the Σ9 (5 5 11)/(1 1 13)[1-10] asymmetric tilt grain boundary in fcc Rh; r²SCAN (remark: may depend on the cell's size); d_min(Rh-Rh) 2.48 Å